| formula | space group | functional | ε_2 at 0.5 eV excluding the intraband (Drude) term | ε_2 at 0.75 eV excluding the intraband (Drude) term | ε_2 at 1 eV excluding the intraband (Drude) term | ε_2 at 1.25 eV excluding the intraband (Drude) term | ε_2 at 1.5 eV excluding the intraband (Drude) term | ε_2 at 2 eV excluding the intraband (Drude) term |
|---|---|---|---|---|---|---|---|---|
| Sr2Zn3Al | Cm | DFT-r2SCAN | 60 | 51 | 38 | 24 | 23 | 20 |